First-principles data

DFT-r2SCAN gives P substituting for Te (site 1 of 2) in Y8GeAs3Te4 (space group R-3m) (1 in 8) a D(E) averaged from about 0.4 eV below to about 0.4 eV above E_F of 0.284 states/eV per atom.
DFT-r2SCAN gives a La₂Al₂Ge(100) slab (space group Cmcm) (8.2 Å thick film) (remark: doubtful: the cells may differ in a second way, such as a distortion that only some of them made, so their differences needn't come from the stated change) a height difference between the highest and lowest nuclei in the film of 7.213 Å.
r2SCAN+D3(BJ) gives a two-dimensional (2D) nanosheet of stibnite Sb₂S₃ (2 layers thick) an orientationally averaged effective hole mass (harmonic average) of 0.888 m_0.
PBEsol+DMFT predicts that a neutral O vacancy (site 1 of 3) in NiSe2O5 (space group C2/c) (32-atom cell) has a maximum dynamically screened moment of a d shell in the paramagnetic state of 1.891 μB and a largest instantaneous d-shell magnetic moment of 1.923 μB.
DFT-r2SCAN predicts that CaLa2RhS2O4 (space group P-1) has a nearest-neighbor distance averaged over S atoms of 2.361 Å.
DFT-HSE06 predicts that a BaAg₂SnS₂Se₂(100) slab (space group C2) (4.1 Å thick film) has an average nearest-neighbor distance of 2.542 Å, a height difference between the highest and lowest nuclei in the film of 2.917 Å and a shortest interatomic distance of 2.417 Å.
DFT (LDA) gives a thin film exposing the (110) face of CoFe (~8 Å thick, outermost Fe replaced by Pt) a workfunction of 5.56 eV.
DFT-HSE06 predicts that As on the Se site (As_Se) (next to 1 Mn and 3 Sb) in MnSb₄Se₇ (space group C2/m) (1-in-21 replacement) (remark: not the ground state) has a net spin magnetic moment per cell of 14 μB and a highest spin moment of any atom of 4.472 μB.
DFT-HSE06 gives Ti on the Mn site (Ti_Mn) in CrMnAs (space group P4/nmm) (1-in-8 replacement) (remark: doubtful) a substitutional energy of -0.44 eV.
DFT-r2SCAN gives Sn on the Ge site (Sn_Ge) in La₅Rh₂Ge (space group Fmmm) (1-in-4 replacement) a D(E) averaged from about 0.4 eV below to about 0.4 eV above E_F of 0.867 states/eV per atom.
DFT-HSE06 predicts that a CdZn₂Se₃(010) slab (space group Cc) (18.4 Å thick film) has a calculated bandgap energy of 2.26 eV.
DFT-r2SCAN predicts that Te on the S site (Te_S) in SrLa₂S₂F₄ (space group I4/mmm) (1-in-8 replacement) has a substitutional energy of 2.02 eV.
GAM gives Si on the Ni site (Si_Ni) in Ni₂GeO₄ (space group Fd3̄m) (1-in-8 replacement) (remark: doubtful: the moment doesn't fit the electron count, so bands are partly filled on this k-mesh) a calculated HOMO-LUMO gap of 0.000 eV.
DFT-r2SCAN gives Sc₂Cu₅NiGe (space group Cm) a cell volume per atom of 14.1 A^3/atom.
DFT-r2SCAN predicts that Ag4Hg2Sn2SOTe6 (space group Cm) has a crystal density of 6.398 g cm⁻³, an average nearest-neighbor distance of 2.536 Å, a unit-cell edge length a of 12.33 Å, a lattice parameter b of 8.904 Å, a lattice constant c of 8.905 Å and a lattice angle β of the conventional cell of 91.09 degrees.
DFT-r2SCAN gives a VB(110) slab (space group I4₁/amd) (5.3 Å thick film) a D(E) averaged from about 0.2 eV below to about 0.2 eV above E_F of 0.463 states/eV per atom.
DFT (LDA) gives a (100) film of KAgF5 (about 13 Å thick (on the ordered crystal's own axes), with Br for the outermost F) a D(E) averaged from about 0.2 eV below to about 0.2 eV above E_F of 0.410 states/eV per atom.
r2SCAN+SOC gives an Y₂Sc₅N₇(001) slab (space group C2/m) (14.3 Å thick film) (remark: doubtful: it includes the strain energy of another functional's geometry) a specific surface energy of 1.89 J/m^2.
PET-OMat-S (machine-learned potential) predicts that the (010) surface of MnFe4PtNi2 (space group Cm) (5.4 Å film) has a specific surface energy of 2.10 J/m^2.
vdW-DF3-opt1 predicts that a thin film exposing the (110) face of Rb₃Bi (slab thickness of about 10 Å) has a D(E) averaged from about 0.2 eV below to about 0.2 eV above E_F of 0.821 states/eV per atom.
r2SCAN+rVV10 gives Cu substituting for Zn in Ti3Zn2O (space group P4132) (1 in 8) a D(E) averaged from about 0.4 eV below to about 0.4 eV above E_F of 0.820 states/eV per atom.
DFT-HSE06 predicts that a Sc₂AgGa₂(010) slab (space group C2/m) (4.2 Å thick film) (remark: doubtful: it includes the strain energy of another functional's geometry) has a specific surface energy of 1.40 J/m^2.
DFT-HSE06 gives a thin film exposing the (110) face of PbZrF₆ (~9 Å thick, outermost F replaced by Br) a calculated smallest direct gap of 4.800 eV.
HSE06+D3 predicts that a two-dimensional (2D) nanosheet of ZnPS₃ (space group R3̄) (2 layers thick) has an electron affinity χ of 3.40 eV.